Within ωB97M-V without VV10//ωB97X-D3(BJ), gaseous MoI3 (name: molybdenum triiodide) is found to have a dipole moment of 0.00 D.

Within PBEsol, perovskite BaTiO3 ((111) film at -2% biaxial strain, space group R3m, pseudocubic axes a ≤ b ≤ c) (remark: not checked against measurements) is found to have a site-averaged Ti polar displacement δ_a of 0.082 Å, an avg. Ti polar shift ∥ b of 0.082 Å and an average Ti polar off-centering along c of 0.082 Å.

AsH3 adsorbed on amorphous HfO2 with 6.7 OH per nm² (1.19 nm² cell, gas at 10 Pa) was studied in transition-state theory on rev-vdW-DF2//r²SCAN+rVV10 (remark: not checked against measurements; one patch of a glass that a learned potential made), where its log₁₀ of the equilibrium fractional surface coverage of the undissociated molecule at 250 °C, reactions excluded equals -7.3.

A Ga atom (neighbours O at 1.79, 1.85 and 1.89 Å; H at 1.61 Å; nearest metal Ga at 2.99 Å; 1.61 Å from the defect) at an O vacancy holding one H (charge +1; as H on metal; the missing O was bonded to 1 In, 1 Ga and 2 Zn; nearest metals Ga at 1.9 Å, Zn at 2.3 Å, Zn at 2.4 Å, In at 2.5 Å and Zn at 3.2 Å) in glassy InGaZnO4 was studied in LAK on r²SCAN geometries (remark: such values missed their lab check; a learned potential made the glass), where its C_Q (e²qQ/h) of ⁷¹Ga equals -15.6 MHz and its asymmetry parameter η of the electric field gradient tensor equals 0.77.

Within r²SCAN+rVV10, one He atom in Si30C10O55H30 model of organosilicate glass (SiCOH) with a methyl-to-silicon ratio of 1:3 (at the transition state in the bottleneck of one simulation cell, centered 1.97 Å from the nearest atom of the unperturbed glass, shortest contact He···H 2.14 Å) (remark: the glass is a bond-switching model; what the saddle joins is unconfirmed; the top is approximate, as no saddle converged) is found to have a highest harmonic frequency from the guest-only partial Hessian of 340 cm^-1 and a harmonic vibrational frequency of the guest's 2nd highest mode with the glass atoms frozen of 200 cm^-1.

One carbon atom captured by a single vacancy in cubic W (space group Im-3m, no. 229) (C coordinated by 5 W) was studied in r2SCAN, where its C vibrational energy ħω (lowest of three modes, frozen host lattice) equals 67 meV, its energy quantum of the second-highest of the three localised carbon vibrations with the host held fixed equals 76 meV and its highest vibrational mode energy ħω of C (host atoms fixed) equals 76 meV.

Within PBE0-D3(BJ)//ωB97X-D3(BJ), gaseous HfCl (name: hafnium monochloride) (remark: not checked against measurements; not a one-electron transition, so may not be a spectrum's first strong band) is found to have a vertical electron affinity EA_v of 0.52 eV.

Within r²SCAN + Boltzmann transport with a constant mean free path, hexagonal Lu2Ni12P7 (space group P-6, no. 174) (r2SCAN-relaxed structure) (remark: this method missed its lab check; the bands' parts of the mean Hall coefficient nearly cancel, so unequal scattering could change even its sign; so anisotropic that a polycrystal's value can lie far from the mean) is found to have an apparent carrier concentration from the magnitude of the mean Hall coefficient at 295 K of 2.05 ×10²² cm⁻³ and a μ_H/λ at 295 K (mean free path λ in nm) of 1.08 cm²/(V s).

The B–H complex (B_Si–H_i) in β-Si3N4 (space group P63/m, no. 176) (charge -1, spin 1/2, about C1 symmetry, nucleus: Si with 4 N at 1.73 to 1.76 Å, 2.63 Å from the atom with the most spin) was studied in HSE06 (remark: this charge is never the stable one; the isotropic part lacks core polarization), where its smallest-magnitude principal value of the ²⁹Si hyperfine tensor equals -2.07 MHz, its middle principal silicon-29 HFC value by magnitude equals -2.37 MHz and its silicon-29 hyperfine interaction along the principal axis of strongest coupling equals -3.45 MHz.

Within PBEsol ΔSCF on r²SCAN+rVV10 geometries, an F atom (bonded to C; one of 3 alike) of intact adsorbed CF3COOH on bare NiAl(110) (coverage 1.08 per nm²) (remark: its lab check passed, but had no case like this) is found to have a F 1s core-level binding energy relative to E_F (calibrated against one experimental peak) of 687.47 eV.

Within one-shot HSE06 on r²SCAN+rVV10 orbitals and geometries, a free-standing (100) slab of tetragonal (P42/nmc) Hf0.5Zr0.5O2 with 8 cation layers (hkl for a 3.6 × 3.6 × 5.2 Å cell, Hf/Zr planes alternating, 1 × (O → NH) per face per 37 Å²) (remark: not checked against measurements; the film left that phase as it relaxed, and what it became depends on the search; sensitive to the arrangement of H; the k-mesh can miss a band edge) is found to have an ionisation potential averaged over the two faces of 5.92 eV, an E_ea averaged over the two sides of 1.15 eV and a calculated VBM–CBM gap (counting any surface states) of 4.8 eV.

the (201) twin in C54 TiSi2 (axes ordered a < b < c) was studied in RPBE (remark: not checked against measurements), where its ideal work of separation equals 2.26 J/m^2.

An O atom (bonded to 3 Ga at 1.85 to 1.91 Å) in amorphous oxide of In and Ga in the atomic ratio 1:5 (pristine, quenched model 1) was studied in r²SCAN with semicore states (remark: such values missed their lab check; a learned potential made the glass), where its oxygen-17 quadrupolar coupling C_Q equals 5.54 MHz.

Within LAK on r²SCAN geometries, O-doped GaAs (F-43m, 6.9×10²⁰ cm⁻³, 3.12% of As sites substituted) (non-SOC calculation, ordered array of neutral impurities, host at its undoped r2SCAN lattice constants) (remark: not checked against measurements; its carriers are neither clearly free nor bound; the conduction band edge is ill-defined) is found to have a change in energy on doping of the lowest level arising from the conduction band edge splitting of -1.084 eV, a lowest-sublevel spectral weight of the split conduction band minimum (CBM) of 34 %, a ΔE of the second-lowest split CBM level (doped minus undoped) of 0.171 eV and an unfolding weight of the second CBM sublevel in order of increasing energy of 51 %.

Within a mean-field microkinetic model on r²SCAN+rVV10//rev-vdW-DF2 (worse than guessing on published processes), the RuF5–purge–SiH3N(CH3)2–purge sequence for thermal atomic layer deposition of RuSi on RuSi(110) (CsCl prototype, Ru/Si surface termination) (doses: 10 Pa for 2 s then 100 Pa for 10 s, with 5 s purges) (remark: this model missed its lab check; some by-products' volatility is assumed; saturation is unsure, as dense layers rebuild the surface; self-limited growth, off the film's composition, with solid C favoured; the amount may depend on the film's assumed reach) is found to have a net Ru loading per cycle at T = 200 °C of 3.4 atoms/nm², a net Si loading per cycle at T = 200 °C of 5.0 atoms/nm², a net Ru loading per cycle at T = 300 °C of 8.4 atoms/nm², a net Si loading per cycle at T = 300 °C of 12 atoms/nm², a net Ru loading per cycle at T = 400 °C of 5.4 atoms/nm² and a net Si loading per cycle at T = 400 °C of 8.1 atoms/nm².

polar orthorhombic (Pca21) ZrO2 with Cr on 12.5% of the cation sites and compensating vacancies on 3.12% of the O sites (no applied stress, Zr28Cr4O62 quasirandom supercell (one configuration), homogeneous reversal via polar-spacer layer interchange) was studied in r²SCAN+rVV10, where its average anion displacement relative to the cations equals 0.471 Å and its anion effective charge Z_eff averaged over its displacement equals -1.95 e.

Ti(HI)NI3* dissociation into TiNI3* and HI* on the N/Ti-terminated TiN(100) surface was studied in optB88-vdW//rev-vdW-DF2 (remark: the same calculation in rev-vdW-DF2 missed its lab check; no saddle was found on the path), where its proposed-path barrier height above the adsorbed initial state equals 0.13 eV.

a single Cl-for-O substitution in amorphous-phase Ga2O3 (O site originally coordinated by three Ga at 1.81, 1.87 and 1.92 Å, Fermi level at the CBM, relative to ½Cl2 and ½O2) was studied in HISS (remark: a learned potential made the glass; not checked against measurements; one site in one model), where its energy required to form the defect in charge state +1 equals 5.36 eV and its energy required to form the defect in charge state -1 equals 4.60 eV.

the reaction Ru(PF3)* → Ru* + PF3* on Ru(0001) precovered with 5.9 P per nm² (1.02 nm² cell) was studied in harmonic transition-state theory on RPBE//rev-vdW-DF2 (remark: the surface itself rearranges; an adsorbed state may be short-lived; the barrier may be too low, as DFT didn't follow the whole path), where its log10 of the reverse rate constant in s⁻¹ at 300 °C, per site at unit coverages equals 9.0.

Within PBEsol, monoclinic (P21/c) Hf0.5Zr0.5O2 with Lu on 6.25% of the cation sites and compensating vacancies on 1.56% of the O sites (clamped to the polar phase's (001) plane at +2% biaxial strain, in its own lowest orientation, one quasi-random Hf15Zr15Lu2O63 cell) (remark: not checked against measurements) is found to have a shortest pseudocubic lattice parameter of 5.144 Å, an intermediate axis length of the pseudocubic unit cell of 5.146 Å and a largest pseudocubic lattice parameter of 5.353 Å.

Within PBEsol, the 4-formula-unit SrTiO3 perovskite supercell with 1 Ba substituted for Sr ((001) film clamped to the lattice of LaNiO3, space group Cmm2, pseudocubic axes a ≤ b) (remark: the same calculation in r2SCAN+rVV10 missed its lab check; for one orientation of the dopants; the cell is polar, so this may be a frozen ferroelectric's response; r2SCAN+rVV10 missed a lab check of how strain shifts anatase's soft mode; omits the quantum motion that keeps real SrTiO3 non-polar) is found to have a frequency of the a-polarised soft phonon of 167 cm^-1, an ω_soft (E ∥ b) of 76 cm^-1, a soft phonon frequency for polarization along c of 88 cm^-1, a soft-mode dielectric strength normalised to the sum over all polar phonons (E ∥ a) of 0.10, a soft-mode fraction of the ionic dielectric constant along b of 0.30 and a relative weight of the soft mode in the phonon part of the permittivity (E ∥ c) of 0.37.

Within HSE06, an ordinary bond between two As atoms in the near-interface region of Al2O3 on (001)-oriented, As-terminated In0.5Ga0.5As (1.2 Å into the In0.5Ga0.5As from interface 1, the upper As-terminated (001) face of In0.5Ga0.5As against Al2O3, total charge 0, reaction: among the atoms of As-As + HF, a step that breaks As-As, Al-O and F-H and forms As-As, As-H, Al-F and Al-F) (remark: one path at one site in one model; an end point may not be fully relaxed; not checked against measurements) is found to have an energy of the initial state with respect to the neutral site plus free HF of -0.03 eV and an energy of the reaction-path end point relative to the neutral site and HF at infinite separation of -1.52 eV.

the gas-phase ligand exchange CuCl + Al(CH3)3 → Cu(CH3) + Al(CH3)2Cl was studied in collision theory for hard spheres 5 Å across (remark: not checked against measurements; no saddle was found, and the real rate may be far lower; the pair may be trapped as a complex), where its upper bound on log10(k_∞/cm³ molecule⁻¹ s⁻¹) at 100 °C equals -9.5, its upper bound on log10(k_∞/cm³ molecule⁻¹ s⁻¹) at 200 °C equals -9.4, its upper bound on log10(k_∞/cm³ molecule⁻¹ s⁻¹) at 300 °C equals -9.4 and its upper bound on log10(k_∞/cm³ molecule⁻¹ s⁻¹) at 400 °C equals -9.3.

Within BEEF-vdW on rev-vdW-DF2 geometries, an ordered monolayer of the carboxylic acid C9H18O2 (R-COOH → RCOO* + ½ H2, R = octyl) on clean Mo(110) (3.58 molecules/nm², 1 per cell) (remark: this kind of calculation missed its lab check; such changes were mostly too negative; a carboxylate has bent over, and binds through its carbon too) is found to have a work function change upon coating of -0.77 eV.